Computed values

Crystal; System; Method; Remark; Result
atomic Cl adlayer on Al-terminated Ni₂Al₃(101̄1); 1.21 nm² cell; optB88-vdW//rev-vdW-DF2; "not checked against measurements; the surface itself rearranges"; E_f per adsorbate at 11.6 nm⁻² (average, referenced to Cl₂(g)) -2.17 eV
an adlayer of CH3O on Al-terminated D023-ZrAl3(110); 1.47 nm² cell; RPBE//rev-vdW-DF2; not checked against measurements; "adlayer formation energy per adsorbate at 0.7 nm⁻², from CH₄(g), H₂O(g) and H₂(g) -0.01 eV; adlayer formation energy per adsorbate at 2.7 nm⁻², from CH₄(g), H₂O(g) and H₂(g) 0.09 eV; adlayer formation energy per adsorbate at 4.1 nm⁻², from CH₄(g), H₂O(g) and H₂(g) 0.24 eV; adlayer formation energy per adsorbate at 5.4 nm⁻², from CH₄(g), H₂O(g) and H₂(g) 0.34 eV"
atomic O adlayer on Al-terminated NiAl(100); 1.0 nm² cell; r²SCAN+rVV10//rev-vdW-DF2; "not checked against measurements; the surface itself rearranges; lies above a mixture of thinner and denser layers in rev-vdW-DF2"; E_f per adsorbate at 6.0 nm⁻² (average, referenced to O₂(g)) -4.48 eV
adlayer of CH on Al/Cu-terminated η2-CuAl(001) (axes b < c < a); 1.23 nm² cell; RPBE//rev-vdW-DF2; "not checked against measurements; the surface itself rearranges"; "adlayer formation energy per adsorbate at 5.7/nm², with gaseous CH₄ and H₂ as reference states 1.85 eV; adlayer formation energy per adsorbate at 8.1/nm², with gaseous CH₄ and H₂ as reference states 1.99 eV; adlayer formation energy per adsorbate at 9.7/nm², with gaseous CH₄ and H₂ as reference states 2.13 eV; adlayer formation energy per adsorbate at 11.4/nm², with gaseous CH₄ and H₂ as reference states 2.46 eV"
CH adsorbed on Rh(100); 1.16 nm² cell; optB88-vdW//rev-vdW-DF2; -; "adlayer formation energy per adsorbate at 0.9/nm², with gaseous CH₄ and H₂ as reference states 0.41 eV; adlayer formation energy per adsorbate at 3.4/nm², with gaseous CH₄ and H₂ as reference states 0.39 eV; adlayer formation energy per adsorbate at 5.2/nm², with gaseous CH₄ and H₂ as reference states 0.43 eV; adlayer formation energy per adsorbate at 6.9/nm², with gaseous CH₄ and H₂ as reference states 0.45 eV; adlayer formation energy per adsorbate at 7.7/nm², with gaseous CH₄ and H₂ as reference states 0.56 eV; adlayer formation energy per adsorbate at 8.6/nm², with gaseous CH₄ and H₂ as reference states 0.65 eV"
adlayer of Cp on Al/Cu-terminated θ-CuAl2(101); 1.88 nm² cell; RPBE//rev-vdW-DF2; not checked against measurements; "adlayer formation energy per adsorbate at 0.5/nm², with gaseous CH₄ and H₂ as reference states 6.55 eV; adlayer formation energy per adsorbate at 1.1/nm², with gaseous CH₄ and H₂ as reference states 6.61 eV; adlayer formation energy per adsorbate at 1.6/nm², with gaseous CH₄ and H₂ as reference states 6.64 eV; adlayer formation energy per adsorbate at 2.1/nm², with gaseous CH₄ and H₂ as reference states 6.68 eV; adlayer formation energy per adsorbate at 3.2/nm², with gaseous CH₄ and H₂ as reference states 6.92 eV; adlayer formation energy per adsorbate at 4.3/nm², with gaseous CH₄ and H₂ as reference states 7.16 eV"
adlayer of PtCp on Pt(111); 1.69 nm² cell; r²SCAN+rVV10//rev-vdW-DF2; "not checked against measurements; lies above a mixture of thinner and denser layers in rev-vdW-DF2"; "integral formation energy per adsorbate at 1.8 nm⁻², Pt(s)/CH₄(g)/H₂(g) references 5.71 eV; integral formation energy per adsorbate at 3.0 nm⁻², Pt(s)/CH₄(g)/H₂(g) references 5.89 eV"
adlayer of atomic Ni on Ni/Si-terminated NiSi(010) (axes b < a < c); 1.16 nm² cell; r²SCAN+rVV10//rev-vdW-DF2; not checked against measurements; ΔEf per adsorbate at 0.9 nm^-2 vs. Ni(s), mean -0.46 eV
SiF adsorbed on Ir(100); 1.19 nm² cell; RPBE//rev-vdW-DF2; -; adlayer formation energy per adsorbate at 11.8 nm⁻², from HF(g), SiH₄(g) and H₂(g) -2.69 eV
OH/RuAl(110), Al/Ru-terminated surface; 1.01 nm² cell; rev-vdW-DF2; "not checked against measurements; the surface itself rearranges; at best metastable in rev-vdW-DF2; lies above a mixture of thinner and denser layers in rev-vdW-DF2"; adlayer formation energy per adsorbate at 11.8/nm², with gaseous H₂O and H₂ as reference states -0.66 eV